orthorhombic BaMgF₄(010)/tetragonal CuInS₂(101) stack; r2SCAN+rVV10; work of separation 0.292 J/m2; closest atomic contact across the interface 2.24 Å; potential step due to the interface dipole -0.460 eV
Im-3m Li(111) on Pm-3m PaIr3(111), fit 2; r2SCAN+rVV10; work of separation 2.36 J/m2; closest atomic contact across the interface 2.55 Å; contact potential difference (CPD) -1.54 eV
tetragonal SrHBr(001) grown on cubic SrS(100); r2SCAN+rVV10 with HSE06 band edges; valence band step from the substrate to the film -1.11 eV; conduction band step from the substrate to the film 0.251 eV
ordered In₀.₅Ga₀.₅N in I4̄2d; HSE06; min[E_CB2(k) − E_CB1(k)] for k near the CBM (HSE06, up to 5 eV) 2.44 eV